First-principles data

## SiMe3(OH) adsorbed on Si(100)-(2×1), with one H on each dimer atom, associative (non-dissociative) adsorption at 0.85 nm⁻²
r²SCAN+rVV10 results
d_min(H_ads···H_surf), nonbonded: 2.04 Å
largest change in d(Si–O) from the free to the adsorbed molecule: 0.010 Å